Computed values

Within PET-MAD-S 1.6 (machine-learned potential), BeAl₂Te₃Se (P1) (uniaxial [100] strain of +1.5%) is found to have a strain-induced change in total energy of 0.854 meV per atom and a uniaxial stress σ (positive in tension) of 0.675 GPa.

InAl₄AsSb₄ (R3m) (uniaxial [112̄0] strain of +0.75%) was studied in PBEsol, where its strain-induced change in total energy equals 0.325 meV per atom and its uniaxial stress σ (positive in tension) equals 0.497 GPa.

Bi₂O₂Se (bismuth oxyselenide) (I4/mmm) (+3.6% shear, axes [100] and [001]) was studied in optB88-vdW, where its strain-induced change in total energy equals 1.676 meV per atom and its shear stress σs equals 0.782 GPa.

Within SevenNet-0 (machine-learned potential), GeO₂ (germanium oxide) (Pna2₁) (uniaxial [100] strain of -1%) is found to have a strain-induced change in total energy of 0.218 meV per atom and a uniaxial stress σ (positive in tension) of -0.421 GPa.